amorphous InGaZnO4, O atom (bonded to 1 Ga and 3 Zn; 2.66 Å from the defect) at an O vacancy (charge 0; the missing O was bonded to 2 In and 1 Zn; nearest metals Zn at 1.7 Å, In at 1.8 Å, In at 2.2 Å, Zn at 2.7 Å and Zn at 3.1 Å)
functional: LAK on r2SCAN geometries
remark: such values missed their lab check; a learned potential made the glass
¹⁷O quadrupolar coupling constant C_Q: 1.73 MHz